Relaxed structures from a DFT study of Sc on Zn's site in MgZn3Se4 (P-43m)

They can include metastable forms and reference structures, such as a clean host or a free molecule. Learned potentials proposed many of the starting structures, and made any amorphous part.

A periodic cell (Mg6ScSe24Zn17, charge +1), relaxed in r2SCAN:
48
Lattice="-5.7376 -5.7376 5.7376 -5.7376 5.7376 5.7376 -5.7376 0 -11.4751" pbc="T T T"
Se -7.28 1.404 -7.158
Zn -8.56 -2.845 -5.779
Mg -5.713 -0.026 -5.702
Zn -8.657 2.895 -5.698
Se -9.942 -4.325 -4.309
Se -7.204 -1.479 -4.259
Se -10.02 1.465 -4.258
Sc -11.482 -2.862 -2.861
Zn -2.869 -0.021 -2.87
Zn -8.55 0.05 -2.897
Zn -11.476 2.877 -2.869
Zn -5.727 2.863 -2.868
Se -7.202 -4.27 -1.47
Se -4.272 -1.464 -1.462
Se -12.934 1.464 -1.48
Se -7.195 1.486 -1.464
Se -10.009 4.263 -1.463
Se -9.935 -1.413 -1.409
Mg -11.48 0.045 0.039
Mg -5.739 0.003 -0.005
Zn -8.602 2.868 0.007
Zn -8.552 -2.906 0.054
Se -10.001 -4.272 1.477
Se -12.927 -1.483 1.457
Se -7.195 -1.457 1.478
Se -9.995 1.483 1.483
Se -4.276 1.468 1.469
Se -7.205 4.272 1.462
Zn -2.925 -0.063 2.825
Zn -5.751 -2.875 2.867
Zn -14.291 -0.06 2.909
Zn -8.607 -0.004 2.868
Zn -11.461 2.867 2.885
Zn -5.755 2.865 2.856
Se -7.213 -4.274 4.258
Se -10.021 -1.455 4.259
Se -4.289 -1.484 4.281
Se -7.219 1.481 4.256
Se -4.277 4.262 4.26
Zn -8.663 -2.91 5.678
Mg -11.477 0.003 5.743
Mg -5.737 0.041 5.701
Zn -8.61 2.869 5.73
Mg -5.762 5.716 5.707
Se -7.28 -1.417 7.148
Se -10.019 1.487 7.199
Se -7.204 4.262 7.2
Zn -8.667 0.049 8.63

A periodic cell (Mg6ScSe24Zn17, charge -1), relaxed in r2SCAN:
48
Lattice="-5.7376 -5.7376 5.7376 -5.7376 5.7376 5.7376 -5.7376 0 -11.4751" pbc="T T T"
Se -7.291 1.231 -7.164
Mg -11.413 0.165 -5.771
Zn -8.656 -2.822 -5.699
Mg -5.742 -0.077 -5.669
Se -9.956 1.547 -4.295
Se -10.047 -4.233 -4.211
Se -7.246 -1.472 -4.194
Zn -2.905 -0.039 -2.856
Zn -8.647 0.109 -2.905
Zn -11.449 2.841 -2.93
Zn -5.77 2.884 -2.848
Sc -11.712 -2.654 -2.682
Zn -13.828 -0.466 -2.396
Se -4.309 -1.482 -1.454
Se -10.031 4.261 -1.456
Se -7.206 -4.273 -1.413
Se -7.207 1.48 -1.442
Se -12.941 1.615 -1.424
Se -9.863 -1.382 -1.346
Zn -13.657 -2.2 -0.657
Mg -11.593 -0.032 -0.04
Mg -5.772 -0.014 0.013
Mg -0.039 0.034 0.034
Zn -8.655 2.846 0
Zn -8.55 -2.888 0.088
Se -7.266 4.275 1.436
Se -10.04 -4.265 1.488
Se -7.206 -1.459 1.53
Se -10.064 1.448 1.453
Se -4.306 1.471 1.473
Se -12.968 -1.422 1.581
Zn -5.718 -2.933 2.842
Zn -2.956 -0.126 2.814
Zn -14.383 0.026 2.932
Zn -8.66 0.009 2.871
Zn -11.495 2.842 2.885
Zn -5.821 2.883 2.852
Se -7.272 1.485 4.239
Se -7.255 -4.287 4.252
Se -4.345 -1.478 4.287
Se -10.072 -1.441 4.27
Se -4.457 4.276 4.271
Zn -8.709 -2.914 5.647
Mg -11.447 0.049 5.829
Zn -8.698 2.806 5.776
Se -7.259 -1.402 6.936
Se -7.243 4.243 7.171
Se -9.952 1.417 7.3

A periodic cell (Mg6ScSe24Zn17, charge -3), relaxed in r2SCAN:
48
Lattice="-5.7376 -5.7376 5.7376 -5.7376 5.7376 5.7376 -5.7376 0 -11.4751" pbc="T T T"
Zn -7.691 0.485 -9.15
Se -7.447 1.57 -6.836
Zn -8.656 -2.765 -5.768
Mg -5.822 0.021 -5.783
Zn -8.787 3.052 -5.548
Se -9.777 -4.344 -4.313
Se -7.198 -1.458 -4.244
Se -10.071 1.431 -4.21
Sc -11.789 -3.144 -3.104
Zn -2.889 -0.101 -3.022
Zn -8.633 -0.031 -2.862
Zn -11.541 2.824 -2.875
Se -10.047 -1.53 -1.506
Se -4.273 -1.502 -1.511
Se -7.189 1.425 -1.517
Se -10.053 4.287 -1.497
Se -7.146 -4.256 -1.395
Se -12.949 1.521 -1.376
Zn -8.621 2.833 -0.093
Zn -8.62 -2.857 0.002
Mg -11.501 -0.053 -0.026
Mg -5.674 0.027 0.01
Se -10.037 -4.304 1.406
Se -7.21 -1.451 1.407
Se -10.036 1.461 1.406
Se -7.208 4.179 1.372
Se -4.275 1.476 1.467
Se -12.91 -1.444 1.564
Zn -8.675 -0.06 2.82
Zn -11.483 2.852 2.848
Zn -11.394 -2.849 2.894
Zn -5.751 -2.821 2.907
Zn -14.252 0.022 2.947
Zn -5.675 2.855 2.854
Se -7.232 -4.389 4.016
Se -4.27 -1.443 4.229
Se -7.214 1.407 4.152
Se -9.915 -1.539 4.258
Se -4.423 4.379 4.379
Zn -8.649 2.691 5.64
Mg -11.4 -0.114 5.685
Mg -5.76 -0.041 5.689
Mg -5.923 -5.547 5.924
Zn -7.719 -3.438 6.257
Se -7.237 4.002 7.065
Se -10.115 1.476 7.18
Se -7.385 -1.113 7.272
Zn -8.76 0.152 8.757

A periodic cell (Mg6ScSe24Zn17, charge -3, net moment 2 μB), relaxed in r2SCAN with forces of up to 0.12 eV/Å left:
48
Lattice="-5.7376 -5.7376 5.7376 -5.7376 5.7376 5.7376 -5.7376 0 -11.4751" pbc="T T T"
Mg -5.921 0.168 -11.289
Zn -7.811 0.555 -9.147
Se -7.437 1.515 -6.893
Zn -8.609 -2.732 -5.841
Mg -5.775 0.047 -5.817
Zn -8.807 3.003 -5.631
Se -9.685 -4.386 -4.444
Se -7.17 -1.443 -4.269
Se -10.05 1.419 -4.23
Sc -11.583 -3.21 -3.099
Zn -2.881 -0.032 -2.96
Zn -8.613 -0.023 -2.861
Zn -11.5 2.797 -2.867
Se -10.001 -1.521 -1.486
Se -4.271 -1.476 -1.499
Se -7.191 1.439 -1.501
Se -10.033 4.249 -1.481
Se -7.158 -4.269 -1.428
Se -12.945 1.478 -1.437
Zn -8.601 -2.875 0.002
Mg -11.509 -0.066 -0.032
Mg -5.703 0.028 0.013
Zn -8.644 2.8 -0.05
Se -10.026 -4.286 1.423
Se -7.223 -1.446 1.425
Se -10.05 1.427 1.441
Se -7.252 4.222 1.4
Se -12.932 -1.486 1.526
Se -4.359 1.515 1.473
Zn -11.483 2.858 2.849
Zn -11.411 -2.845 2.894
Zn -5.738 -2.796 2.9
Zn -8.695 -0.074 2.866
Zn -14.294 -0.008 2.93
Zn -5.758 2.879 2.876
Se -7.219 -4.307 4.09
Se -4.256 -1.401 4.19
Se -7.249 1.424 4.203
Se -9.948 -1.546 4.286
Se -4.444 4.373 4.344
Mg -11.43 -0.1 5.689
Mg -5.75 -0.037 5.684
Zn -8.653 2.752 5.688
Zn -7.792 -3.443 6.349
Se -7.231 4.051 7.146
Se -10.124 1.486 7.176
Se -7.309 -1.203 7.27
Zn -8.76 0.099 8.685

A periodic cell (Mg6ScSe24Zn17, charge -2, net moment 1 μB), relaxed in r2SCAN with forces of up to 0.12 eV/Å left:
48
Lattice="-5.7376 -5.7376 5.7376 -5.7376 5.7376 5.7376 -5.7376 0 -11.4751" pbc="T T T"
Zn -7.88 0.577 -9.198
Se -7.379 1.431 -6.92
Zn -8.637 -2.798 -5.796
Mg -5.764 -0.036 -5.716
Zn -8.74 2.967 -5.637
Se -9.778 -4.388 -4.336
Se -7.21 -1.487 -4.237
Se -10.052 1.437 -4.243
Sc -11.71 -3.081 -3.103
Zn -2.888 -0.044 -2.951
Zn -8.624 -0.017 -2.864
Zn -11.508 2.807 -2.857
Se -10.019 -1.518 -1.495
Se -4.271 -1.477 -1.487
Se -7.213 1.456 -1.505
Se -10.03 4.262 -1.486
Se -7.16 -4.286 -1.428
Se -12.946 1.472 -1.415
Zn -8.602 -2.882 -0.002
Mg -11.475 -0.045 -0.019
Mg -5.735 0.015 -0.005
Zn -8.614 2.844 -0.036
Mg -0.16 0.14 0.139
Se -10.024 -4.292 1.436
Se -7.23 -1.454 1.428
Se -10.029 1.463 1.433
Se -7.226 4.243 1.409
Se -12.909 -1.493 1.497
Se -4.382 1.503 1.459
Zn -11.408 -2.847 2.899
Zn -5.732 -2.796 2.892
Zn -8.681 -0.053 2.861
Zn -14.243 -0.046 2.916
Zn -11.476 2.853 2.868
Zn -5.753 2.889 2.878
Se -7.201 -4.324 4.082
Se -4.246 -1.449 4.221
Se -7.246 1.457 4.204
Se -9.938 -1.541 4.27
Se -4.38 4.341 4.342
Mg -5.725 -0.008 5.638
Mg -11.406 -0.095 5.687
Zn -8.647 2.772 5.708
Zn -7.848 -3.43 6.278
Se -7.358 -1.161 7.17
Se -10.101 1.485 7.189
Se -7.22 4.092 7.165
Zn -8.739 0.11 8.697

A periodic cell (Mg6ScSe24Zn17, net moment 1 μB), relaxed in r2SCAN:
48
Lattice="-5.7376 -5.7376 5.7376 -5.7376 5.7376 5.7376 -5.7376 0 -11.4751" pbc="T T T"
Se -10.047 -1.486 -7.162
Se -7.331 1.377 -7.117
Zn -8.572 -2.859 -5.748
Mg -5.734 -0.012 -5.718
Zn -8.667 2.871 -5.694
Se -9.901 -4.363 -4.335
Se -7.197 -1.468 -4.249
Se -10.034 1.468 -4.234
Sc -11.489 -2.841 -2.864
Zn -8.548 0.05 -2.86
Zn -2.87 -0.004 -2.86
Zn -11.489 2.879 -2.854
Zn -5.74 -2.87 -2.848
Se -7.206 -4.268 -1.457
Se -4.28 -1.456 -1.461
Se -12.945 1.47 -1.475
Se -7.171 1.51 -1.463
Se -10.002 4.275 -1.469
Se -9.885 -1.361 -1.376
Zn -8.563 -2.866 0.046
Mg -11.469 0.039 0.023
Mg -5.745 0.011 0.008
Mg -0.021 -0.011 -0.003
Zn -8.606 2.874 0
Se -12.917 -1.491 1.444
Se -9.993 -4.271 1.468
Se -1.486 -1.465 1.486
Se -7.205 -1.438 1.5
Se -10.002 1.497 1.486
Se -4.282 1.473 1.477
Se -7.211 4.277 1.472
Zn -11.454 -2.862 2.85
Zn -5.78 -2.846 2.906
Zn -14.287 -0.049 2.868
Zn -8.62 0.017 2.881
Zn -2.934 -0.049 2.887
Zn -5.751 2.872 2.867
Se -7.235 -4.261 4.29
Se -10.037 -1.442 4.252
Se -7.23 1.502 4.269
Se -4.292 4.268 4.272
Zn -8.67 -2.854 5.709
Mg -5.762 0.042 5.73
Mg -11.48 0.014 5.752
Zn -8.626 2.882 5.752
Se -7.35 -1.351 7.13
Se -10.06 1.524 7.222
Zn -8.688 0.06 8.618

A periodic cell (Mg6ScSe24Zn17, charge -1), relaxed in r2SCAN:
48
Lattice="-5.7376 -5.7376 5.7376 -5.7376 5.7376 5.7376 -5.7376 0 -11.4751" pbc="T T T"
Mg -5.745 -0.005 -11.456
Se -7.222 -1.458 -9.973
Se -7.439 1.359 -7.172
Zn -8.524 -2.777 -5.77
Mg -5.604 0.181 -5.833
Mg -11.503 0.002 -5.69
Zn -8.648 2.927 -5.742
Se -9.84 -4.348 -4.376
Se -7.11 -1.376 -4.339
Se -10.021 1.534 -4.305
Se -12.956 -1.478 -4.207
Se -4.204 1.413 -4.088
Zn -8.471 0.17 -2.978
Zn -5.727 -2.815 -2.88
Zn -14.356 0.038 -2.855
Zn -11.457 2.876 -2.846
Zn -2.854 -0.042 -2.736
Sc -11.27 -3.018 -2.62
Se -9.858 -1.156 -1.506
Se -12.928 1.495 -1.465
Se -7.135 1.541 -1.455
Se -9.954 4.244 -1.489
Se -4.286 -1.486 -1.383
Zn -9.456 -3.669 -0.764
Mg -11.409 0.085 0.018
Zn -8.591 2.865 0.013
Mg -5.84 -0.057 0.062
Se -12.841 -1.516 1.399
Se -4.332 1.471 1.447
Se -7.297 -1.527 1.457
Se -9.965 1.513 1.521
Se -7.209 4.287 1.51
Zn -3.027 -0.064 2.829
Zn -11.372 -2.846 2.9
Zn -5.845 -2.807 2.862
Zn -14.207 -0.073 2.862
Zn -8.519 -0.023 2.862
Zn -5.751 2.867 2.879
Se -12.874 1.457 4.225
Se -4.336 -1.492 4.308
Se -9.987 -1.4 4.319
Se -7.196 1.486 4.31
Se -7.205 -4.253 4.352
Zn -8.639 -2.842 5.764
Mg -11.487 0.038 5.781
Zn -8.62 2.848 5.777
Se -10.031 1.501 7.265
Se -10.027 -1.437 9.995

A periodic cell (Mg12ScSe48Zn35, charge +1), relaxed in r2SCAN:
96
Lattice="5.7376 11.4751 5.7376 5.7376 5.7376 -11.4751 -5.7376 11.4751 -5.7376" pbc="T T T"
Se 4.257 12.951 -12.951
Se 1.463 15.744 -12.943
Zn 2.868 14.344 -11.473
Mg 0.017 17.169 -11.423
Zn 2.926 20.043 -11.412
Se 4.208 10.057 -10.051
Se 1.456 12.955 -10.011
Se -1.485 15.731 -9.99
Se 4.266 15.742 -10.013
Se 1.469 18.679 -9.995
Se 4.281 21.487 -9.993
Sc 5.745 8.603 -8.597
Zn 2.815 11.531 -8.566
Zn -0.002 14.346 -8.6
Zn 5.732 14.354 -8.611
Zn 2.875 17.198 -8.604
Zn -0.002 20.075 -8.588
Zn 5.734 20.064 -8.604
Zn 2.865 22.947 -8.6
Zn 5.732 25.806 -8.606
Se 1.463 10.004 -7.204
Se 7.278 10.066 -7.152
Se -1.459 12.933 -7.215
Se 4.271 12.952 -7.203
Se 1.47 15.737 -7.209
Se 7.201 15.744 -7.21
Se 4.266 18.674 -7.209
Se 1.469 21.477 -7.207
Se 7.193 21.487 -7.217
Se 4.266 24.42 -7.202
Se 4.202 7.154 -7.146
Zn -2.808 14.38 -5.791
Zn 8.549 20.046 -5.791
Zn 2.813 8.643 -5.673
Mg 0.004 11.48 -5.732
Mg 5.719 11.518 -5.691
Zn 2.861 14.346 -5.731
Zn 8.594 14.346 -5.747
Mg 0.012 17.213 -5.745
Mg 5.727 17.203 -5.741
Zn 2.866 20.071 -5.744
Mg 5.728 22.947 -5.736
Se 1.453 7.199 -4.253
Se -1.455 9.995 -4.279
Se 4.271 10.005 -4.256
Se -4.196 12.889 -4.319
Se 1.471 12.941 -4.267
Se 7.213 12.959 -4.255
Se -1.454 15.745 -4.268
Se 4.265 15.739 -4.268
Se 10.005 15.742 -4.269
Se 1.47 18.676 -4.275
Se 7.195 18.68 -4.267
Se 4.264 21.475 -4.274
Zn 2.867 5.737 -2.861
Zn -0.001 8.61 -2.863
Zn 2.859 11.473 -2.859
Zn 0.019 14.342 -2.866
Zn 5.715 14.337 -2.861
Zn 2.862 17.205 -2.875
Zn 8.545 17.153 -2.895
Zn -2.806 17.276 -2.907
Zn 0.007 20.079 -2.887
Zn 5.716 20.081 -2.867
Zn 2.867 22.945 -2.88
Zn -2.802 11.419 -2.826
Se 1.464 4.266 -1.468
Se 4.266 7.199 -1.464
Se 1.467 10.001 -1.471
Se -1.452 12.942 -1.46
Se 4.263 12.933 -1.466
Se 1.473 15.74 -1.47
Se 7.186 15.729 -1.454
Se -1.45 18.696 -1.461
Se 4.266 18.673 -1.473
Se 1.482 21.469 -1.484
Mg 0.02 5.782 -0.037
Zn 2.875 8.613 -0.009
Mg 0.014 11.465 0.009
Mg 5.735 11.467 -0.002
Zn 2.865 14.334 -0.006
Zn 8.598 14.332 0.006
Mg 0.013 17.208 0
Mg 5.724 17.211 0.005
Zn 2.871 20.07 -0.006
Se 1.47 7.217 1.467
Se 4.27 10.001 1.467
Se 1.469 12.942 1.47
Se 7.198 12.937 1.47
Se 4.263 15.735 1.467
Se 1.47 18.684 1.469
Zn 2.863 11.463 2.857
Zn 5.734 14.341 2.857
Zn 2.869 17.206 2.86
Se 4.266 12.939 4.263
Mg 5.722 11.432 5.693

A periodic cell (Mg6ScSe24Zn17, charge +1), relaxed in HSE06:
48
Lattice="-5.7376 -5.7376 5.7376 -5.7376 5.7376 5.7376 -5.7376 0 -11.4751" pbc="T T T"
Se -7.263 1.409 -7.157
Zn -8.56 -2.841 -5.779
Mg -5.714 -0.033 -5.702
Zn -8.657 2.896 -5.696
Se -9.957 -4.322 -4.312
Se -7.204 -1.477 -4.258
Se -10.024 1.459 -4.263
Sc -11.48 -2.862 -2.863
Zn -2.869 -0.017 -2.87
Zn -8.552 0.05 -2.895
Zn -11.477 2.876 -2.868
Se -7.199 -4.272 -1.467
Se -4.273 -1.46 -1.461
Se -12.93 1.459 -1.474
Se -7.191 1.482 -1.461
Se -10.012 4.266 -1.465
Se -9.949 -1.419 -1.416
Mg -11.48 0.039 0.039
Mg -5.74 -0.002 -0.004
Zn -8.602 2.871 0.005
Zn -8.553 -2.905 0.054
Se -10.007 -4.276 1.469
Se -12.928 -1.479 1.456
Se -7.196 -1.454 1.477
Se -10.001 1.479 1.475
Se -4.278 1.466 1.466
Se -7.205 4.277 1.46
Zn -2.923 -0.058 2.828
Zn -11.463 -2.872 2.869
Zn -5.751 -2.873 2.866
Zn -14.294 -0.055 2.908
Zn -8.607 0.001 2.868
Zn -11.458 2.868 2.884
Zn -5.756 2.868 2.854
Se -7.207 -4.276 4.267
Se -10.02 -1.454 4.26
Se -4.289 -1.48 4.283
Se -7.213 1.478 4.262
Se -4.275 4.262 4.259
Zn -8.663 -2.907 5.68
Mg -11.476 -0.002 5.742
Mg -5.736 0.037 5.701
Zn -8.611 2.871 5.73
Mg -5.763 5.708 5.706
Se -7.266 -1.422 7.154
Se -10.023 1.482 7.197
Se -7.204 4.266 7.203
Zn -8.663 0.049 8.629

A periodic cell (Mg6ScSe24Zn17, net moment 1 μB), relaxed in HSE06:
48
Lattice="-5.7376 -5.7376 5.7376 -5.7376 5.7376 5.7376 -5.7376 0 -11.4751" pbc="T T T"
Se -7.326 1.37 -7.126
Zn -8.562 -2.877 -5.765
Mg -5.737 -0.015 -5.719
Zn -8.658 2.86 -5.707
Se -9.895 -4.36 -4.339
Se -7.198 -1.477 -4.258
Se -10.03 1.458 -4.243
Sc -11.482 -2.86 -2.861
Zn -5.736 -2.872 -2.852
Zn -8.556 0.039 -2.867
Zn -2.87 -0.02 -2.87
Zn -11.478 2.876 -2.867
Se -7.201 -4.279 -1.464
Se -4.276 -1.465 -1.459
Se -12.927 1.459 -1.491
Se -7.175 1.504 -1.471
Se -10.006 4.273 -1.468
Se -9.889 -1.381 -1.379
Zn -8.557 -2.875 0.04
Mg -11.463 0.03 0.019
Mg -5.746 0.005 -0.003
Zn -8.605 2.871 -0.004
Se -12.919 -1.497 1.437
Se -9.989 -4.28 1.462
Se -7.187 -1.455 1.495
Se -1.472 -1.464 1.47
Se -10.001 1.491 1.481
Se -4.275 1.458 1.464
Se -7.201 4.271 1.46
Zn -11.455 -2.874 2.842
Zn -5.762 -2.876 2.892
Zn -14.291 -0.055 2.868
Zn -2.927 -0.057 2.871
Zn -8.607 0.007 2.868
Zn -5.739 2.865 2.853
Se -10.029 -1.454 4.241
Se -7.226 -4.282 4.275
Se -4.301 -1.5 4.3
Se -7.212 1.49 4.256
Se -4.281 4.263 4.262
Zn -8.66 -2.877 5.693
Mg -11.47 0.004 5.741
Mg -5.752 0.028 5.721
Zn -8.607 2.872 5.739
Mg -5.74 5.727 5.725
Se -7.33 -1.381 7.116
Se -10.038 1.504 7.206
Zn -8.66 0.04 8.605

A periodic cell (Mg6ScSe24Zn17, charge -1), relaxed in HSE06 with forces of up to 0.13 eV/Å left:
48
Lattice="-5.7376 -5.7376 5.7376 -5.7376 5.7376 5.7376 -5.7376 0 -11.4751" pbc="T T T"
Se -7.274 1.228 -7.176
Mg -11.408 0.169 -5.761
Mg -11.508 -5.693 -5.696
Zn -8.668 -2.818 -5.695
Mg -5.741 -0.082 -5.67
Se -9.946 1.562 -4.31
Se -10.083 -4.199 -4.193
Se -7.247 -1.467 -4.198
Zn -2.897 -0.028 -2.858
Zn -8.653 0.11 -2.91
Zn -11.449 2.839 -2.932
Zn -5.77 2.876 -2.847
Sc -11.718 -2.649 -2.679
Zn -13.819 -0.472 -2.405
Se -4.309 -1.472 -1.458
Se -10.039 4.268 -1.459
Se -7.207 -4.285 -1.418
Se -9.875 -1.398 -1.357
Se -7.21 1.472 -1.438
Se -12.949 1.611 -1.42
Zn -13.667 -2.222 -0.645
Mg -11.593 -0.037 -0.044
Mg -5.769 -0.015 0.014
Zn -8.658 2.854 -0.002
Zn -8.551 -2.895 0.083
Se -10.07 1.445 1.446
Se -7.256 4.283 1.431
Se -10.044 -4.272 1.483
Se -7.203 -1.46 1.527
Se -4.307 1.46 1.478
Se -12.973 -1.422 1.584
Zn -5.705 -2.943 2.827
Zn -2.955 -0.135 2.815
Zn -14.403 0.04 2.923
Zn -8.658 0.012 2.871
Zn -11.498 2.844 2.885
Zn -5.815 2.884 2.853
Se -7.237 -4.282 4.254
Se -4.364 -1.476 4.295
Se -10.078 -1.435 4.277
Se -7.27 1.488 4.256
Se -4.452 4.289 4.277
Zn -8.711 -2.923 5.648
Mg -11.442 0.058 5.833
Zn -8.706 2.813 5.786
Se -7.244 -1.415 6.93
Se -7.228 4.246 7.164
Se -9.932 1.39 7.308

A periodic cell (Mg6ScSe24Zn17, charge -3), relaxed in HSE06 with forces of up to 0.11 eV/Å left:
48
Lattice="-5.7376 -5.7376 5.7376 -5.7376 5.7376 5.7376 -5.7376 0 -11.4751" pbc="T T T"
Zn -7.691 0.472 -9.138
Se -7.432 1.589 -6.834
Zn -8.664 -2.765 -5.764
Mg -5.822 0.029 -5.793
Zn -8.79 3.067 -5.553
Mg -11.658 -5.535 -5.539
Se -9.791 -4.331 -4.291
Se -7.198 -1.446 -4.251
Se -10.062 1.423 -4.225
Sc -11.796 -3.151 -3.102
Zn -2.899 -0.101 -3.029
Zn -8.644 -0.036 -2.851
Zn -11.531 2.817 -2.878
Zn -14.495 0.155 -2.713
Se -10.08 -1.55 -1.53
Se -4.283 -1.501 -1.506
Se -7.184 1.426 -1.514
Se -10.054 4.288 -1.491
Se -7.147 -4.262 -1.384
Se -12.943 1.523 -1.37
Zn -8.624 2.83 -0.09
Zn -8.628 -2.841 -0.013
Mg -11.496 -0.062 -0.037
Mg -5.675 0.033 0.013
Se -10.037 -4.3 1.391
Se -7.204 -1.449 1.407
Se -10.045 1.453 1.401
Se -7.197 4.186 1.365
Se -4.271 1.472 1.463
Se -12.9 -1.443 1.56
Zn -8.681 -0.069 2.825
Zn -11.492 2.846 2.847
Zn -11.386 -2.853 2.895
Zn -5.748 -2.807 2.92
Zn -14.256 0.02 2.948
Zn -5.667 2.858 2.856
Se -7.226 -4.403 4.007
Se -7.204 1.395 4.15
Se -4.256 -1.418 4.228
Se -9.904 -1.556 4.278
Se -4.442 4.399 4.384
Zn -8.66 2.675 5.635
Mg -11.391 -0.117 5.68
Mg -5.755 -0.046 5.693
Zn -7.72 -3.428 6.244
Se -7.231 3.992 7.052
Se -10.133 1.476 7.188
Se -7.365 -1.117 7.286

A periodic cell (Mg6ScSe24Zn17, charge -2, net moment 1 μB), relaxed in HSE06 with forces of up to 0.10 eV/Å left:
48
Lattice="-5.7376 -5.7376 5.7376 -5.7376 5.7376 5.7376 -5.7376 0 -11.4751" pbc="T T T"
Zn -7.892 0.576 -9.189
Se -7.358 1.425 -6.932
Zn -8.652 -2.805 -5.795
Mg -5.76 -0.035 -5.714
Zn -8.739 2.957 -5.656
Se -9.799 -4.385 -4.318
Se -7.212 -1.491 -4.247
Se -10.045 1.425 -4.25
Sc -11.696 -3.067 -3.09
Zn -8.627 -0.027 -2.858
Zn -2.903 -0.046 -2.946
Zn -11.494 2.802 -2.857
Se -10.045 -1.526 -1.512
Se -4.288 -1.482 -1.474
Se -7.203 1.46 -1.513
Se -10.028 4.271 -1.482
Se -7.168 -4.287 -1.409
Se -12.942 1.469 -1.414
Zn -8.613 -2.857 -0.007
Mg -11.472 -0.053 -0.024
Mg -5.744 0.016 -0.006
Zn -8.612 2.841 -0.039
Mg -0.161 0.146 0.142
Se -10.025 -4.285 1.428
Se -7.221 -1.45 1.436
Se -10.037 1.462 1.425
Se -7.219 4.254 1.405
Se -12.908 -1.504 1.482
Se -4.388 1.492 1.451
Zn -11.397 -2.836 2.902
Zn -5.725 -2.783 2.903
Zn -8.692 -0.059 2.863
Zn -14.24 -0.044 2.912
Zn -11.485 2.842 2.87
Zn -5.743 2.892 2.875
Se -7.203 -4.323 4.081
Se -4.237 -1.424 4.224
Se -7.239 1.447 4.196
Se -9.918 -1.556 4.296
Se -4.392 4.355 4.35
Mg -5.72 -0.004 5.639
Mg -11.396 -0.1 5.68
Zn -8.644 2.767 5.706
Zn -7.857 -3.421 6.278
Se -7.339 -1.164 7.166
Se -10.112 1.486 7.19
Se -7.214 4.096 7.17
Zn -8.737 0.102 8.692

A periodic cell (Mg6ScSe24Zn17, charge +1), relaxed in DD-RSH-CAM:
48
Lattice="-5.7376 -5.7376 5.7376 -5.7376 5.7376 5.7376 -5.7376 0 -11.4751" pbc="T T T"
Se -7.254 1.403 -7.151
Zn -8.561 -2.842 -5.779
Mg -5.713 -0.034 -5.701
Zn -8.656 2.896 -5.697
Se -9.966 -4.329 -4.319
Se -7.198 -1.472 -4.264
Se -10.029 1.452 -4.269
Sc -11.48 -2.867 -2.864
Zn -2.87 -0.014 -2.87
Zn -8.552 0.051 -2.893
Zn -11.477 2.875 -2.868
Se -7.192 -4.277 -1.462
Se -4.278 -1.453 -1.455
Se -12.925 1.452 -1.468
Se -7.186 1.475 -1.453
Se -10.018 4.271 -1.459
Se -9.958 -1.415 -1.411
Mg -11.481 0.038 0.04
Mg -5.739 -0.001 -0.003
Zn -8.602 2.871 0.006
Zn -8.554 -2.905 0.054
Se -10.014 -4.28 1.465
Se -12.923 -1.472 1.451
Se -7.191 -1.447 1.469
Se -10.006 1.473 1.469
Se -4.284 1.461 1.462
Se -7.199 4.283 1.455
Zn -2.922 -0.054 2.828
Zn -11.464 -2.871 2.872
Zn -5.75 -2.872 2.864
Zn -14.295 -0.052 2.908
Zn -8.607 0.003 2.868
Zn -11.457 2.869 2.884
Zn -5.757 2.869 2.854
Se -7.201 -4.281 4.271
Se -4.294 -1.473 4.288
Se -10.025 -1.446 4.267
Se -7.208 1.472 4.269
Se -4.281 4.267 4.265
Zn -8.662 -2.907 5.68
Mg -11.477 -0.001 5.741
Mg -5.735 0.036 5.7
Zn -8.612 2.872 5.729
Mg -5.765 5.706 5.704
Se -7.258 -1.418 7.149
Se -10.028 1.475 7.189
Se -7.197 4.27 7.197
Zn -8.663 0.05 8.629

A periodic cell (Mg6ScSe24Zn17, charge -1), relaxed in DD-RSH-CAM:
48
Lattice="-5.7376 -5.7376 5.7376 -5.7376 5.7376 5.7376 -5.7376 0 -11.4751" pbc="T T T"
Se -7.263 1.219 -7.164
Mg -11.405 0.178 -5.769
Zn -8.668 -2.805 -5.699
Mg -5.739 -0.088 -5.666
Se -9.932 1.577 -4.342
Se -10.086 -4.202 -4.198
Se -7.239 -1.463 -4.198
Zn -2.9 -0.035 -2.859
Zn -8.647 0.122 -2.92
Zn -11.444 2.844 -2.941
Zn -5.777 2.875 -2.844
Sc -11.723 -2.647 -2.675
Zn -13.843 -0.457 -2.418
Se -10.045 4.268 -1.45
Se -7.19 -4.288 -1.405
Se -4.316 -1.474 -1.444
Se -9.874 -1.386 -1.359
Se -7.204 1.461 -1.427
Se -12.941 1.618 -1.415
Zn -13.716 -2.248 -0.613
Mg -11.602 -0.043 -0.054
Mg -5.768 -0.017 0.017
Zn -8.655 2.852 -0.001
Zn -8.552 -2.897 0.081
Se -10.074 1.429 1.434
Se -7.249 4.287 1.423
Se -10.051 -4.277 1.482
Se -7.189 -1.464 1.519
Se -4.31 1.458 1.473
Se -12.972 -1.406 1.588
Zn -5.698 -2.954 2.831
Zn -2.952 -0.129 2.817
Zn -14.404 0.046 2.937
Zn -8.655 0.004 2.867
Zn -11.492 2.838 2.883
Zn -5.814 2.885 2.852
Se -7.242 -4.289 4.252
Se -4.369 -1.464 4.294
Se -10.082 -1.433 4.281
Se -7.265 1.48 4.25
Se -4.474 4.304 4.289
Zn -8.706 -2.917 5.65
Mg -5.786 -5.686 5.781
Mg -11.433 0.052 5.835
Zn -8.697 2.805 5.786
Se -7.227 -1.405 6.92
Se -7.228 4.251 7.159
Se -9.917 1.367 7.314
